DFT results

Ge<sub>2</sub>IrLa(001) (space group Cmcm) by r2SCAN => γ<sub>surf</sub> 1.14 J m⁻²
InGeAs (space group Imm2) by r2SCAN+rVV10 => bulk modulus B<sub>0</sub> 61 GPa
Ge<sub>3</sub>Se<sub>14</sub>Sm<sub>6</sub> (space group P3) by r2SCAN+rVV10 => formation energy -1.55 eV atom⁻¹
BaLa<sub>2</sub>O<sub>4</sub> (space group Cmce) by Meep, on r2SCAN with the gap of HSE06 => extinction ratio of the wire grid at 193 nm 24.2 dB, WGP transmission T (λ = 193 nm) 28 %
TiWTc (space group Cmcm) by r2SCAN => volume 15.2 Å3/atom
P<sub>2</sub>S<sub>6</sub>Sn (space group R3) by a thermal average over PBEsol's bands (fitted to HSE06's, with spin-orbit coupling) => hole conductivity effective mass (HSE06 bands) 1.138 m_e
CuPd<sub>4</sub> (space group I4/mmm), start: r²SCAN by G0W0 from r2SCAN => excited-electron lifetime at 2 eV from one-shot GW 7.9 fs, G₀W₀ IMFP for 2 eV electrons 9.2 nm, τ<sub>h</sub> at 2 eV (G₀W₀) 1.7 fs, hot-hole inelastic mean free path λ<sub>h</sub> at 2 eV from one-shot GW 0.5 nm, G₀W₀ IMFP for 5 eV electrons 2.9 nm
CIPS (CuInP<sub>2</sub>S<sub>6</sub>) (space group Cc) by a photodiode's simulation (drift-diffusion, with HSE06's gap and AMSET on r2SCAN's bands) => photodiode f<sub>3dB</sub> 9.02 GHz, bandwidth-efficiency product (BEP) 9.02 GHz, saturation current density J<sub>sat</sub> 670.9 A/cm², quantum efficiency η at λ = 213 nm 100 %